Calculated properties

Q: What does HSE give for Ca at the Al position (CaAl) in ordered Ga0.5Al0.5Sb (No. 115) (atomically ordered alloy)?
A: The distance from the Ca atom to its nearest neighbour, Sb (charge 0) is 2.92 Å, the displacement of the Ca atom from the lattice site (charge 0) is 2.23 Å, the distance from the Ca atom to its nearest neighbour, Sb (charge -1) is 2.92 Å and the displacement of the Ca atom from the lattice site (charge -1) is 2.26 Å.